We ran a relaxation time of 10 fs in r²SCAN with spin-orbit coupling on NaAl3P2Se2 in P-4m2 (temperature: 300, doping: 20) and found that its peak power factor with electrons at 300 K for 10 fs is 4.4 μW/(cm K²) and its peak power factor with holes at 300 K for 10 fs is 35.6 μW/(cm K²).
We ran r²SCAN+U on PdMoF8 in Ima2 and found that its largest atomic moment is 1.29 μB, its magnetisation is 0.00 T and its lead of parallel spins over the best other order is -70 meV per magnetic atom.
We ran HSE06+D3 on RuTcI4Cl2 in C2/m and found that its formation energy is -0.43 eV per atom.
We ran r²SCAN on LiMgCo2H6 in P4/mmm (no spin) and found that its density is 3.85 g/cm³, its cohesive energy is 2.88 eV/atom and its states at Fermi level is 0.177 per eV per atom.
When Ir2VAl in Fm-3m is calculated with GGA-PBE, the volume is 14.1 Å³ per atom.
When K3InF6 in P21/c is calculated with GGA-PBE, the net magnetic moment is 0.00 μB per atom.
Experimentally, MnFe2O4 (Fd-3m) has an ordered moment of 4.6 μB (spinel, for Mn, 4.2 K, tetrahedral A site, neutron diffraction) and a saturation magnetisation of 0.503 T (jacobsite). When jacobsite (manganese ferrite) is calculated with HSE, the largest atomic moment is 4.03 μB, the magnetisation is 0.76 T and the lead of parallel spins over the best other order is -163 meV per magnetic atom.
We ran r²SCAN on KPt3O6 in Cmmm and found that its formation energy is -0.80 eV per atom.
When CuFeO(AsO4) in C2/c (transition: Néel) is calculated with r²SCAN linear response, the mean-field Néel temperature by linear response is 315 K, the Curie-Weiss temperature by linear response is -253 K and the magnon speed by linear response is 21.3 km/s.
We ran r²SCAN on NaAlSe2 in I-42d and found that its formation energy is -1.23 eV per atom.
We ran HSE on cubic sodium perchlorate and found that its theoretical band gap is 6.33 eV.
We ran HSE on CaBe(CO3)2 in C2221 and found that its theoretical band gap is 7.17 eV.